Q: What does HSE06 give for Al$_2$Ga$_2$N$_3$As (P3m1, #156) ((0001) biaxial strain, ε = +3%)?
A: The DOS within ~0.2 eV of E$_F$ is 0.056 states/eV per atom, the strain energy E$_s$ is 20.84 meV/atom and the average in-plane stress (σ$_{xx}$ + σ$_{yy}$)/2 (tensile > 0) is 7.878 GPa.

Task: estimate the PBEsol result for Sr$_2$SiO$_4$ (P2$_1$/m, #11).
Answer: compression modulus 66 GPa

Q: What does HSE06 give for InZnPtBa (R3m, #160) (+1.5% [0001] uniaxial strain, lateral dimensions fixed)?
A: The calculated energy band gap is 0.00 eV.

Q: What does PET-OMat-S (machine-learned potential) give for Al$_6$ZnCuLa$_2$ (P4mm, #99)?
A: The shear modulus (VRH average) is 49.16 GPa, the Young's modulus E in the Hill approximation is 121.2 GPa, the single-crystal elastic constant C11 is 132.1 GPa, the single-crystal elastic constant C12 is 36.26 GPa, the single-crystal elastic constant C13 is 56.43 GPa and the single-crystal elastic constant C33 is 119.1 GPa.

Q: What does r²SCAN give for Hg2PbSSe2 (P3m1) (remark: doubtful: the gap is so narrow that the bands may be inverted)?
A: The hole effective mass (harmonic mean over directions) is 0.172 mₑ.

Q: What does MACE-MPA-0 (machine-learned potential) give for HfMgN$_2$ (I4$_1$/amd, #141)?
A: The volume per atom is 11.1 A^3/atom.

Q: What does r2SCAN+D4 give for Ag$_3$AsS$_4$ (Pmn2$_1$, #31)?
A: The enthalpy of formation is -0.20 eV/atom.

Q: What does LDA give for BTe (R3m, #160)?
A: The calculated energy band gap is 1.21 eV.